Calculated properties

When Mg14MnSn (Amm2, #38) is calculated with r2SCAN, the 11 component of the elastic stiffness tensor in Voigt notation is 81.6 GPa, the 12 component of the elastic stiffness tensor in Voigt notation is 20.4 GPa, the 13 component of the elastic stiffness tensor in Voigt notation is 22.6 GPa, the 22 component of the elastic stiffness tensor in Voigt notation is 80.2 GPa, the 23 component of the elastic stiffness tensor in Voigt notation is 26.5 GPa and the 33 component of the elastic stiffness tensor in Voigt notation is 79.2 GPa. We ran r2SCAN on ZrNbGe2Sb2 (P4mm) and found that its 11 component of the elastic stiffness tensor in Voigt notation is 206 GPa, its 12 component of the elastic stiffness tensor in Voigt notation is 71.8 GPa, its 13 component of the elastic stiffness tensor in Voigt notation is 63.9 GPa, its 33 component of the elastic stiffness tensor in Voigt notation is 243 GPa, its 44 component of the elastic stiffness tensor in Voigt notation is 83.9 GPa and its 66 component of the elastic stiffness tensor in Voigt notation is 111 GPa. We ran r2SCAN on Ca2ZnAs2 (Ibam, #72) and found that its 44 component of the elastic stiffness tensor in Voigt notation is 31.4 GPa, its 55 component of the elastic stiffness tensor in Voigt notation is 39.5 GPa and its 66 component of the elastic stiffness tensor in Voigt notation is 33.9 GPa. When vanadia (P21/c, #14) is calculated with r²SCAN+rVV10, the 44 component of the elastic stiffness tensor in Voigt notation is 15.8 GPa, the 55 component of the elastic stiffness tensor in Voigt notation is 23.2 GPa, the 66 component of the elastic stiffness tensor in Voigt notation is 7.9 GPa, the 15 component of the elastic stiffness tensor in Voigt notation is 20.4 GPa, the 25 component of the elastic stiffness tensor in Voigt notation is 6.3 GPa and the 35 component of the elastic stiffness tensor in Voigt notation is 16.8 GPa. We ran r2SCAN on SrMg5Ir2 (Immm, #71) and found that its 44 component of the elastic stiffness tensor in Voigt notation is 15.7 GPa, its 55 component of the elastic stiffness tensor in Voigt notation is 32.6 GPa and its 66 component of the elastic stiffness tensor in Voigt notation is 43.5 GPa. We ran r2SCAN on La2InN3 (C2/c) and found that its 11 component of the elastic stiffness tensor in Voigt notation is 112 GPa, its 12 component of the elastic stiffness tensor in Voigt notation is 75.5 GPa, its 13 component of the elastic stiffness tensor in Voigt notation is 64.3 GPa, its 22 component of the elastic stiffness tensor in Voigt notation is 218 GPa, its 23 component of the elastic stiffness tensor in Voigt notation is 66.9 GPa and its 33 component of the elastic stiffness tensor in Voigt notation is 148 GPa. When Sc5ZrAs6 (C2/m, #12) is calculated with r2SCAN, the 46 component of the elastic stiffness tensor in Voigt notation is 19.2 GPa. We ran r²SCAN+U on Ruddlesden-Popper Sr3Fe2O6 (I4/mmm, #139) and found that its 11 component of the elastic stiffness tensor in Voigt notation is 186 GPa, its 12 component of the elastic stiffness tensor in Voigt notation is 126 GPa, its 13 component of the elastic stiffness tensor in Voigt notation is 66.1 GPa, its 33 component of the elastic stiffness tensor in Voigt notation is 208 GPa, its 44 component of the elastic stiffness tensor in Voigt notation is 58.6 GPa and its 66 component of the elastic stiffness tensor in Voigt notation is 101 GPa. When La4Cu2Ag5 (P2/m, #10) is calculated with r2SCAN, the 46 component of the elastic stiffness tensor in Voigt notation is 3.0 GPa. We ran r²SCAN+rVV10 on tripotassium phosphide (P63/mmc, #194) and found that its 11 component of the elastic stiffness tensor in Voigt notation is 31.2 GPa, its 12 component of the elastic stiffness tensor in Voigt notation is 14.8 GPa, its 13 component of the elastic stiffness tensor in Voigt notation is 5.4 GPa, its 33 component of the elastic stiffness tensor in Voigt notation is 37.3 GPa and its 44 component of the elastic stiffness tensor in Voigt notation is 5.7 GPa. We ran r2SCAN on Mg5Pt6Cu (Immm, #71) and found that its 11 component of the elastic stiffness tensor in Voigt notation is 223 GPa, its 12 component of the elastic stiffness tensor in Voigt notation is 129 GPa, its 13 component of the elastic stiffness tensor in Voigt notation is 104 GPa, its 22 component of the elastic stiffness tensor in Voigt notation is 170 GPa, its 23 component of the elastic stiffness tensor in Voigt notation is 128 GPa and its 33 component of the elastic stiffness tensor in Voigt notation is 224 GPa. When MgPtAl (P-62m, #189) is calculated with r2SCAN, the 11 component of the elastic stiffness tensor in Voigt notation is 157 GPa, the 12 component of the elastic stiffness tensor in Voigt notation is 97.1 GPa, the 13 component of the elastic stiffness tensor in Voigt notation is 104 GPa, the 33 component of the elastic stiffness tensor in Voigt notation is 152 GPa and the 44 component of the elastic stiffness tensor in Voigt notation is 59.5 GPa. When BaZnPb (P63/mmc) is calculated with r2SCAN, the 11 component of the elastic stiffness tensor in Voigt notation is 78.8 GPa, the 12 component of the elastic stiffness tensor in Voigt notation is 16.1 GPa, the 13 component of the elastic stiffness tensor in Voigt notation is 19.3 GPa, the 33 component of the elastic stiffness tensor in Voigt notation is 47.9 GPa and the 44 component of the elastic stiffness tensor in Voigt notation is 23.8 GPa. We ran r²SCAN+rVV10 on AgGaTeSe (I212121, #24) and found that its 11 component of the elastic stiffness tensor in Voigt notation is 65.8 GPa, its 12 component of the elastic stiffness tensor in Voigt notation is 44.0 GPa, its 13 component of the elastic stiffness tensor in Voigt notation is 44.9 GPa, its 22 component of the elastic stiffness tensor in Voigt notation is 72.6 GPa, its 23 component of the elastic stiffness tensor in Voigt notation is 46.7 GPa and its 33 component of the elastic stiffness tensor in Voigt notation is 62.4 GPa. We ran r2SCAN on Nb12Sn3Sb (Pmmm, #47) and found that its 44 component of the elastic stiffness tensor in Voigt notation is 38.8 GPa, its 55 component of the elastic stiffness tensor in Voigt notation is 41.0 GPa and its 66 component of the elastic stiffness tensor in Voigt notation is 39.5 GPa. We ran r2SCAN on Sr2BiAlO6 (P21/c, #14) and found that its 44 component of the elastic stiffness tensor in Voigt notation is 91.4 GPa, its 55 component of the elastic stiffness tensor in Voigt notation is 96.1 GPa, its 66 component of the elastic stiffness tensor in Voigt notation is 50.0 GPa, its 15 component of the elastic stiffness tensor in Voigt notation is 2.1 GPa, its 25 component of the elastic stiffness tensor in Voigt notation is 7.8 GPa and its 35 component of the elastic stiffness tensor in Voigt notation is -9.3 GPa. We ran r2SCAN on Sc4AlGe7 (I-4m2) and found that its 11 component of the elastic stiffness tensor in Voigt notation is 179 GPa, its 12 component of the elastic stiffness tensor in Voigt notation is 65.9 GPa, its 13 component of the elastic stiffness tensor in Voigt notation is 48.0 GPa, its 33 component of the elastic stiffness tensor in Voigt notation is 114 GPa, its 44 component of the elastic stiffness tensor in Voigt notation is 61.1 GPa and its 66 component of the elastic stiffness tensor in Voigt notation is 88.6 GPa. When SrZrPt2 (P4/mmm, #123) is calculated with r2SCAN, the 11 component of the elastic stiffness tensor in Voigt notation is 157 GPa, the 12 component of the elastic stiffness tensor in Voigt notation is 80.6 GPa, the 13 component of the elastic stiffness tensor in Voigt notation is 57.7 GPa, the 33 component of the elastic stiffness tensor in Voigt notation is 160 GPa, the 44 component of the elastic stiffness tensor in Voigt notation is 29.9 GPa and the 66 component of the elastic stiffness tensor in Voigt notation is 44.7 GPa. We ran r2SCAN on HfTi3N4 (Cmmm, #65) and found that its 44 component of the elastic stiffness tensor in Voigt notation is 164 GPa, its 55 component of the elastic stiffness tensor in Voigt notation is 232 GPa and its 66 component of the elastic stiffness tensor in Voigt notation is 162 GPa. We ran r2SCAN on NaNiH3 (Pm-3m, #221) and found that its 11 component of the elastic stiffness tensor in Voigt notation is 166 GPa, its 12 component of the elastic stiffness tensor in Voigt notation is 34.7 GPa and its 44 component of the elastic stiffness tensor in Voigt notation is 66.3 GPa. We ran r²SCAN+rVV10 on zinc(II) bromide (I41/acd, #142) and found that its 11 component of the elastic stiffness tensor in Voigt notation is 19.3 GPa, its 12 component of the elastic stiffness tensor in Voigt notation is 7.0 GPa, its 13 component of the elastic stiffness tensor in Voigt notation is 13.0 GPa, its 33 component of the elastic stiffness tensor in Voigt notation is 25.3 GPa, its 44 component of the elastic stiffness tensor in Voigt notation is 14.6 GPa and its 66 component of the elastic stiffness tensor in Voigt notation is 9.2 GPa. We ran r2SCAN on AgP2 (P21/c) and found that its 46 component of the elastic stiffness tensor in Voigt notation is -19.8 GPa. We ran r²SCAN+rVV10 on La7C2Bi3 (Cmmm, #65) (remark: elastically unstable) and found that its 44 component of the elastic stiffness tensor in Voigt notation is -6.0 GPa, its 55 component of the elastic stiffness tensor in Voigt notation is 32.4 GPa and its 66 component of the elastic stiffness tensor in Voigt notation is 35.2 GPa. We ran r2SCAN on V2W5Mo5 (C2/m, #12) and found that its 11 component of the elastic stiffness tensor in Voigt notation is 477 GPa, its 12 component of the elastic stiffness tensor in Voigt notation is 178 GPa, its 13 component of the elastic stiffness tensor in Voigt notation is 188 GPa, its 22 component of the elastic stiffness tensor in Voigt notation is 445 GPa, its 23 component of the elastic stiffness tensor in Voigt notation is 217 GPa and its 33 component of the elastic stiffness tensor in Voigt notation is 436 GPa.